DFT results

oxygen vacancy near the SiO2/Si(001) interface, 0.1 Å into the Si from interface 1, total charge 0, reaction: Si-Si + HF → Si-F + H-Si by HSE06 + transition-state theory with a kT/h prefactor (remark: one path at one site in one model; not checked against measurements) => log10 of the zero-point-corrected forward rate per second (at 125 °C) -5.4, log10 of the zero-point-corrected forward rate per second (at 400 °C) 2.3, log10 of the zero-point-corrected reverse rate per second (at 125 °C) -11.2, log10 of the zero-point-corrected reverse rate per second (at 400 °C) -1.1
unsaturated bond on a Ge atom bonded to three O atoms, close to the interface of GeO2 on Ge(001), 3.7 Å into the amorphous GeO2 from interface 2, total charge 0, reaction: Ge• + HF → Ge-F + H by LC-ωPBE + transition-state theory with a kT/h prefactor (remark: one path at one site in one model; the path isn't fully converged; not checked against measurements) => log10 of the zero-point-corrected forward rate per second (at 125 °C) -8.0, log10 of the zero-point-corrected forward rate per second (at 400 °C) 0.8, log10 of the zero-point-corrected reverse rate per second (at 125 °C) 2.3, log10 of the zero-point-corrected reverse rate per second (at 400 °C) 6.9